methyl-terminated amorphous SiO$_2$ with residual OH (2.8 Si-CH$_3$ and 1.4 OH per nm²), a model of SiOCH, reaction O-H* + Ru(EtCp)2 → O-Ru(EtCp)* + EtCpH (Ru(EtCp)2 = bis(ethylcyclopentadienyl)ruthenium) at a full inhibitor layer of benzoic acid (bound by PhCOOH + OH* → C7H5O2* + H2O; 0.7 per nm²), A = 1.45 nm², P = 10 Pa; transition-state theory on ωB97M-V//r2SCAN+rVV10 (remark: not checked against measurements; one patch of a glass that a learned potential made; the separated products may be too high; the slab may have a lower form; with estimated vibrations); Arrhenius activation energy of desorption of the gaseous product (250 °C): 1.18 eV; log10 of the rate constant of desorption of the gaseous product in s⁻¹ (250 °C): 7.9